{"formula": "TaN", "sg": "P-6m2", "case": "free-standing 1.56 nm diameter [2-1-10] nanowire, 52 atoms per repeat, as Ta26N26", "xc": "PBEsol on rescaled r2SCAN geometries", "remark": "not checked against measurements", "excess energy over the bulk crystal (0 K) [eV/atom]": 0.601, "excess energy per nominal surface area (0 K) [J/m²]": 3.52}
{"formula": "(101) surface of α-cristobalite SiO2 with 4.9 Q³ silanols/nm²", "case": "band of the O-H stretch of weakly hydrogen-bonded OH bonded to Si (one mode per cell) at the reacting site after the step O-H* + SiMe3(NC4H8) → O-SiMe2(NC4H8)* + CH4, slab model with a cell area of 1.6 nm²", "xc": "r2SCAN+rVV10", "remark": "not checked against measurements; the product may have lower forms", "infrared intensity (per cell, field normal to the surface) [km/mol]": 6.3}
{"formula": "a-Al2O3 (7.2 OH/nm²)", "case": "Hf atom (in a molecule with no bond to the surface; bonded to 12 C) of intact adsorbed HfCp2Me2, coverage 0.90 × 10¹⁴ cm⁻²", "xc": "r2SCAN+rVV10", "remark": "one small patch, and a learned potential made the glass; the surface is metastable, as it has a lower form", "shortest bond length Hf-C [Å]": 2.24, "longest bond length Hf-C [Å]": 2.55, "height above the adsorbate-free surface's top heavy atom [Å]": 1.9}
{"formula": "amorphous indium-zinc oxide (2:1 In:Zn)", "case": "O atom (bonded to 3 In and 1 Zn; 2.85 Å from the defect) at an O vacancy (charge 0; the missing O was bonded to 3 In; nearest metals In at 1.6 Å, In at 2.0 Å, In at 2.1 Å, Zn at 3.6 Å and Zn at 3.6 Å)", "xc": "r²SCAN", "remark": "such values missed their lab check; a learned potential made the glass", "quadrupole coupling C_Q of ¹⁷O [MHz]": -2.96, "field-gradient asymmetry η": 0.32}